Calculated properties

The (001) surface of Pd3AsSe (space group C2/m) (12.8 Å film) was studied in HSEsol, where its calculated band gap equals 0.0 eV.
The (112̄0) surface of WNbTa₂C₂ (space group P3m1) (7.7 Å thick film) was studied in DFT-HSE06, where its calculated band gap equals 0.0 eV.
Hg₃Zn₃Cd₂S₆Se₂ (space group P1) was studied in DFT-r2SCAN, where its calculated band gap equals 0.9 eV.
The (110) surface of MoO₂ (molybdenum(IV) oxide) (space group Fm3̄m) (8.7 Å thick film) was studied in DFT-HSE06, where its calculated band gap equals 2.0 eV.
A slab cut parallel to the (110) plane of YSi₂ (yttrium disilicide) (~8 Å thick, outermost Y replaced by Sc) was studied in DFT-HSE06, where its calculated band gap equals 0.0 eV.
Within PBEsol+DMFT, Ni₃Co₈ (space group C2/m) is found to have a calculated band gap of 0.0 eV.
Within optPBE-vdW, a (0001) film of Ni2AgIn2 (about 10 Å thick (on the ordered crystal's own axes), with Al for the outermost In) is found to have a calculated band gap of 0.0 eV.
Within DFT-HSE06, the (101̄0) surface of La₂AsTe (space group R3̄m) (11.4 Å thick film) is found to have a calculated band gap of 0.0 eV.
The (010) surface of NiCo₄ (space group Immm) (3.5 Å thick film) was studied in DFT-HSE06, where its calculated band gap equals 0.0 eV.
Within WC, MoV₂ (space group I4/mmm) is found to have a calculated band gap of 0.0 eV.
Within PBEsol+SOC, a slab cut parallel to the (001) plane of AlGaSc (approximately 8 Å thick, indexed in the unit cell of the ordered structure) is found to have a calculated band gap of 0.0 eV.
Within v2-sregTM, a slab cut parallel to the (010) plane of In₂La₃ (~7 Å thick, outermost In replaced by Pb) is found to have a calculated band gap of 0.0 eV.
The (100) surface of MnRbCs₂O₄ (space group Imm2) (15.7 Å thick film) was studied in DFT-HSE06, where its calculated band gap equals 2.8 eV.
The (100) surface of Al₅W₂ (space group P4/mbm) (4.6 Å thick film) was studied in HISS, where its calculated band gap equals 0.0 eV.
A 2D sheet of Fe₂Te (space group P3̄m1) (thickness of 2 layers) was studied in DFT (LDA), where its calculated band gap equals 0.0 eV.
The (010) surface of Li₂NaAsO₄ (space group Pmn2₁) (10.4 Å thick film) was studied in DFT-PBEsol, where its calculated band gap equals 4.0 eV.
The (110) surface of FeSc₂Mg (space group P4/mmm) (4.4 Å thick film) was studied in r²SCAN+SOC, where its calculated band gap equals 0.0 eV.
Within rVV10, a 2D sheet of Bi₂SbGaTe₆ (space group Pm) (layer number N = 1) is found to have a calculated band gap of 0.2 eV.
A (110) film of RuCo2Al (about 8 Å thick, with Ga for the outermost Al) was studied in HSEsol, where its calculated band gap equals 0.0 eV.
Sn₂Au₉Ca₃ (space group C2/m) was studied in DFT-r2SCAN, where its calculated band gap equals 0.0 eV.
Within M05, BeZn3S4 (space group Fmm2) is found to have a calculated band gap of 4.9 eV.
Within HSEsol, the (110) surface of PdIrLa₂ (space group P4/mmm) (5.0 Å thick film) is found to have a calculated band gap of 0.0 eV.
Within DFT-PBEsol, Al₅NAs₃Sb (space group Cm) is found to have a calculated band gap of 0.0 eV.
The (100) surface of AgGaS₂ (AGS) (space group Pmn2₁) (5.8 Å thick film) was studied in DFT-HSE06, where its calculated band gap equals 2.8 eV. Experiment gives bulk AgGaS2 (chalcopyrite, I-42d) a band gap of 2.69 eV (300 K, direct).
Within DFT-HSE06, K₄Cs₄TeSe₃ (space group I4mm) is found to have a calculated band gap of 2.8 eV.
The (100) surface of RbO₂F₂ (space group C2/m) (13.3 Å thick film) was studied in DFT-HSE06, where its calculated band gap equals 0.0 eV.
Sn₂HfMg (space group R3̄m) was studied in DFT-HSE06, where its calculated band gap equals 0.0 eV.
Within optB86b-vdW, the (001) surface of ScMnGe (space group P4/nmm) (20.2 Å film) is found to have a calculated band gap of 0.0 eV.
Within r²SCAN+SOC, the (110) surface of Pt₃BaAs (space group Cmcm) (10.9 Å thick film) is found to have a calculated band gap of 0.0 eV.
Within DD-PBE0, CsH₂PO₄ (caesium dihydrogen phosphate) (space group Fdd2) is found to have a calculated band gap of 9.4 eV.
Sr2AuAsO6 (space group C2/m) was studied in DFT-HSE06, where its calculated band gap equals 3.3 eV.
Within MS-PBEl, the (100) surface of SnLaMg₂Ge (space group I4mm) (13.2 Å thick film) is found to have a calculated band gap of 0.0 eV.